Simulation summary

At the SOGGA level, a (311) film of PtAl2 (about 7 Å thick, with In for the outermost Al) shows a density of states within about 0.2 eV of the Fermi level of 0.517 states/eV per atom.

According to HSE06, Ga5AlP3Sb3 [Pmm2, No. 25] has a computed widest gap near the Fermi level of 0.969 eV and a computed gap between filled and empty levels of 0.969 eV.

According to HSE06, Sb replacing Cd in ordered Mg0.4Cd0.2Zn0.4O [I-4m2, No. 119] (substitution level 1/5) (remark: doubtful: it includes the strain energy of another functional's geometry) has a substitution energy of 2.23 eV.

According to TM, Sn3Ge4 [C2/m] has a density of states within about 0.4 eV of the Fermi level of 0.068 states/eV per atom.

According to MACE-MPA-0 (machine-learned potential), Fe replacing Mn in MnAg3Se4 [I-42m, No. 121] (substitution level 1/4) has a substitution energy of 0.71 eV.

According to PET-OMat-S (machine-learned potential), Nb substituting for Zn in orthorhombic ZnGeN2 [Pna21] (1 in 8) has a substitution energy of 2.42 eV.

According to PBEsol, the (001) facet of ScPdP [Pnma, No. 62] (11.2-Å-thick slab) has a surface energy of 1.99 J/m².

At the SevenNet-l3i5 (machine-learned potential) level, a neutral Gd interstitial in BaGdCl5 [C2/c] (28-atom cell, from the pure elements) shows a defect formation energy of 1.88 eV.

At the MACE-MPA-0 (machine-learned potential) level, NaSrAs [F-43m, No. 216] (remark: without LO-TO splitting) shows a top optical phonon of 160 cm⁻¹.

According to r2SCAN, ordered CaMgSi0.5Ge0.5 [Imma, No. 74] has a volume of 23.4 Å³ per atom.

According to LDA+U, paramontroseite VO2 [Pnma, No. 62] has a density of states within about 0.4 eV of the Fermi level of 0.389 states/eV per atom, a spin polarisation near the Fermi level of 100 % and a largest spin moment on one atom of 1.142 μB.

At the SevenNet-0 (machine-learned potential) level, Fe substituting for In (site 4 of 4) in In6NP5 [Pmm2] (1 in 12) shows a substitution energy of 0.37 eV.